r2SCAN+rVV10 predicts that orthorhombic Au3SnBi2 intermetallic (space group Cmcm) (remark: metallic, and in good metals electrons carry most of the heat) has a K/μ of 4.48, a longitudinal wave velocity of 3.04 km/s, a shear-wave speed c_s of 1.26 km/s, a mean sound velocity v_m of 1.43 km/s, a characteristic Debye temperature Θ of 147 K and a minimal lattice thermal conductivity (k_min) of 0.37 W/(m·K).
r2SCAN+rVV10 gives monoclinic barium silver scandium telluride BaAgScTe3 (space group P21/m) a K/μ of 1.99, a longitudinal wave velocity of 3.28 km/s, a shear-wave speed c_s of 1.80 km/s, a mean sound velocity v_m of 2.00 km/s, a characteristic Debye temperature Θ of 190 K and a minimal lattice thermal conductivity (k_min) of 0.39 W/(m·K).
In the lab, CaTiO3 (Pnma) shows a Debye temperature of 750 K (calorimetric, from low-temperature heat capacity). In the lab, CaTiO3 (perovskite, Pnma) shows a longitudinal speed of sound of 8.84 km/s (isotropic aggregate) and a transverse speed of sound of 5.07 km/s (isotropic aggregate value). DFT-r2SCAN gives cubic CaTiO3 (space group Pm-3m) a K/μ of 1.67, a longitudinal wave velocity of 9.42 km/s, a shear-wave speed c_s of 5.43 km/s, a mean sound velocity v_m of 6.03 km/s, a characteristic Debye temperature Θ of 797 K and a minimal lattice thermal conductivity (k_min) of 2.2 W/(m·K).
DFT-r2SCAN gives trigonal Ti2MnCo3 intermetallic (space group P-3m1) (remark: metallic, and in good metals electrons carry most of the heat) a K/μ of 1.66, a longitudinal wave velocity of 6.48 km/s, a shear-wave speed c_s of 3.75 km/s, a mean sound velocity v_m of 4.16 km/s, a characteristic Debye temperature Θ of 529 K and a minimal lattice thermal conductivity (k_min) of 1.4 W/(m·K).
DFT-r2SCAN gives monoclinic K3VO3S (space group P21/m) a K/μ of 1.60, a longitudinal wave velocity of 4.25 km/s, a shear-wave speed c_s of 2.48 km/s, a mean sound velocity v_m of 2.75 km/s, a characteristic Debye temperature Θ of 299 K and a minimal lattice thermal conductivity (k_min) of 0.68 W/(m·K).
DFT-r2SCAN predicts that Zr6Pt16Al7 (space group Fm-3m) (remark: metallic, and in good metals electrons carry most of the heat) has a K/μ of 2.56, a longitudinal wave velocity of 4.73 km/s, a shear-wave speed c_s of 2.40 km/s, a mean sound velocity v_m of 2.69 km/s, a characteristic Debye temperature Θ of 316 K and a minimal lattice thermal conductivity (k_min) of 0.83 W/(m·K).
r2SCAN+rVV10 gives triclinic C5H7BrO2Pd (space group P-1) a K/μ of 1.81, a longitudinal wave velocity of 2.85 km/s, a shear-wave speed c_s of 1.61 km/s, a mean sound velocity v_m of 1.79 km/s, a characteristic Debye temperature Θ of 240 K and a minimal lattice thermal conductivity (k_min) of 0.69 W/(m·K).
DFT-r2SCAN gives Rh5Ir (space group Cmmm) (remark: metallic, and in good metals electrons carry most of the heat) a K/μ of 1.71, a longitudinal wave velocity of 6.11 km/s, a shear-wave speed c_s of 3.50 km/s, a mean sound velocity v_m of 3.89 km/s, a characteristic Debye temperature Θ of 483 K and a minimal lattice thermal conductivity (k_min) of 1.3 W/(m·K).
r2SCAN+rVV10 gives Sr2CaS3 (space group Immm) a K/μ of 1.49, a longitudinal wave velocity of 5.67 km/s, a shear-wave speed c_s of 3.38 km/s, a mean sound velocity v_m of 3.74 km/s, a characteristic Debye temperature Θ of 377 K and a minimal lattice thermal conductivity (k_min) of 0.79 W/(m·K).
DFT-r2SCAN predicts that monoclinic samarium molybdenum oxide Sm2MoO6 (space group C2/c) has a K/μ of 2.16, a longitudinal wave velocity of 5.35 km/s, a shear-wave speed c_s of 2.86 km/s, a mean sound velocity v_m of 3.20 km/s, a characteristic Debye temperature Θ of 400 K and a minimal lattice thermal conductivity (k_min) of 1.1 W/(m·K).
DFT-r2SCAN gives rhombohedral CaMgAu2 intermetallic (space group R-3m) (remark: metallic, and in good metals electrons carry most of the heat) a K/μ of 2.04, a longitudinal wave velocity of 3.03 km/s, a shear-wave speed c_s of 1.65 km/s, a mean sound velocity v_m of 1.84 km/s, a characteristic Debye temperature Θ of 195 K and a minimal lattice thermal conductivity (k_min) of 0.45 W/(m·K).
DFT-r2SCAN predicts that PdPtF6 (space group P21/c) has a K/μ of 2.13, a longitudinal wave velocity of 3.19 km/s, a shear-wave speed c_s of 1.71 km/s, a mean sound velocity v_m of 1.91 km/s, a characteristic Debye temperature Θ of 239 K and a minimal lattice thermal conductivity (k_min) of 0.65 W/(m·K).
r2SCAN+rVV10 predicts that orthorhombic Ba5As2OSe (space group Cmc21) has a K/μ of 1.96, a longitudinal wave velocity of 3.25 km/s, a shear-wave speed c_s of 1.79 km/s, a mean sound velocity v_m of 2.00 km/s, a characteristic Debye temperature Θ of 185 K and a minimal lattice thermal conductivity (k_min) of 0.37 W/(m·K).
DFT-r2SCAN gives orthorhombic Ru3GaAl2 intermetallic (space group Cmmm) (remark: metallic, and in good metals electrons carry most of the heat) a K/μ of 1.97, a longitudinal wave velocity of 6.51 km/s, a shear-wave speed c_s of 3.59 km/s, a mean sound velocity v_m of 4.00 km/s, a characteristic Debye temperature Θ of 502 K and a minimal lattice thermal conductivity (k_min) of 1.4 W/(m·K).
DFT-r2SCAN gives hexagonal strontium palladium copper boride SrPd3CuB (space group P6/mmm) (remark: metallic, and in good metals electrons carry most of the heat) a K/μ of 2.24, a longitudinal wave velocity of 4.80 km/s, a shear-wave speed c_s of 2.54 km/s, a mean sound velocity v_m of 2.84 km/s, a characteristic Debye temperature Θ of 335 K and a minimal lattice thermal conductivity (k_min) of 0.86 W/(m·K).
r2SCAN+U predicts that triclinic magnesium manganese niobium oxide Mg2MnNbO6 (space group P1) has a K/μ of 1.91, a longitudinal wave velocity of 7.87 km/s, a shear-wave speed c_s of 4.37 km/s, a mean sound velocity v_m of 4.87 km/s, a characteristic Debye temperature Θ of 659 K and a minimal lattice thermal conductivity (k_min) of 1.9 W/(m·K).